Calculated properties

vdW-DF3-opt1 predicts that the thallium bismuth telluride TlBiTe2 (space group R3m) has an E_f of -0.26 eV/atom.